* ordered Mn2Ga0.5Al0.5 (space group Cmmm): PBEsol density of states within about 0.2 eV of the Fermi level 0.957 states/eV per atom
* Au5In (space group P2/m): PBEsol density of states within about 0.2 eV of the Fermi level 0.309 states/eV per atom, energy relative to the R32 structure 5.08 meV/atom
* YAg2Ga2 (space group I4/mmm): WC density of states within about 0.2 eV of the Fermi level 0.535 states/eV per atom
* NbMoPtAl5 (space group Pmm2): AM05 density of states within about 0.2 eV of the Fermi level 0.434 states/eV per atom
* Hf2FeIn (space group P4/mmm): OFR2 density of states within about 0.2 eV of the Fermi level 0.499 states/eV per atom, mean Fermi velocity 3.905 10⁵ m/s, spin polarisation near the Fermi level 23.34 %, largest spin moment on one atom 1.398 μB
* NbRhCo4 (space group F-43m), spins tetrahedral: LDA density of states within about 0.2 eV of the Fermi level 2.221 states/eV per atom, largest spin moment on one atom 0.004 μB, energy relative to the parallel start 69.11 meV per Co atom
* SrIrGe3 (space group I4mm): vdW-DF3-opt2 density of states within about 0.2 eV of the Fermi level 0.340 states/eV per atom
* ordered TiS1.5Te0.5 (space group P3m1), at 4 GPa: r2SCAN+D3(BJ) density of states within about 0.2 eV of the Fermi level 0.312 states/eV per atom
* AlMnPd6 (space group P4/mmm): PBEsol+SOC density of states within about 0.2 eV of the Fermi level 0.840 states/eV per atom, largest spin moment on one atom 3.705 μB, largest orbital moment on one atom, in size 0.011 μB
* Ti5Al2C3 (space group R-3m), -1% biaxial strain in the (11-20) plane: r2SCAN density of states within about 0.2 eV of the Fermi level 0.311 states/eV per atom, energy relative to the unstrained cell 3.044 meV/atom, mean in-plane stress, positive in tension -3.793 GPa
* Ti4TaAl5 (space group P4/mmm), +1.6% biaxial strain in the (001) plane: PBEsol density of states within about 0.2 eV of the Fermi level 0.831 states/eV per atom, energy relative to the unstrained cell 4.646 meV/atom, mean in-plane stress, positive in tension 3.127 GPa
* RaCrF6 (space group R-3m), on the lattice of RaMoF6: PBEsol density of states within about 0.2 eV of the Fermi level 0.947 states/eV per atom, spin polarisation near the Fermi level 100 %, largest spin moment on one atom 1.906 μB
* Zr3ReAl3Si2 (space group P-62m): r2SCAN+SOC density of states within about 0.2 eV of the Fermi level 0.508 states/eV per atom
* Al3BN2Sb2 (space group Pm): r2SCAN+D4+SOC density of states within about 0.2 eV of the Fermi level 0.231 states/eV per atom
* Hf3ZrSb4O2 (space group Amm2): rSCAN density of states within about 0.2 eV of the Fermi level 0.143 states/eV per atom
* In2AlN2Sb (space group P-3m1): LDA (VWN) density of states within about 0.2 eV of the Fermi level 0.169 states/eV per atom